According to r²SCAN+rVV10, Tl6InAs3 (P-1, No. 2) (spin-restricted) has a V/N of 28.5 Å³ per atom.
According to r²SCAN+rVV10, Tl10Hg3Cl16 (I4/m, No. 87) has a heat of formation of -1.11 eV/atom.
Measurements on PdO2 (rutile, P42/mnm) find a density of 7.44 g/cm³ (powder, pycnometric). At the DFT (r2SCAN) level, PdO2 (Pnnm, No. 58) shows a mass per unit volume of 7.33 g/cm^3 and an E_coh of 3.71 eV/atom.
At the hybrid DFT (HSE06) level, Mg2TaN3 (C2/c, No. 15) shows a V/N of 10.3 Å³ per atom.
According to DFT (r2SCAN), Na3ZnNi4O8 (P2/m, No. 10) has a mass per unit volume of 5.36 g/cm^3, an energy above the lowest-energy combination of other phases of 25 meV atom⁻¹ and an E_coh of 4.26 eV/atom.
According to r²SCAN+U, NaW2O6 (P4/mmm, No. 123) has a calculated band-gap energy of 0.00 eV.
At the DFT (PBE) level, Na13Zn4As3 (R3m, No. 160) shows a mass per unit volume of 2.65 g/cm^3, an energy above the lowest-energy combination of other phases of 43 meV atom⁻¹, an E_coh of 1.60 eV/atom and an electronic DOS g(EF) of 0.25 per eV per atom.
In the lab, CoV2O4 (Fd-3m) shows a saturation moment per atom of 0.19 μB (spinel). According to DFT (r2SCAN), spinel CoV2O4 has a magnetic moment per atom of 0.14 μ_B/atom.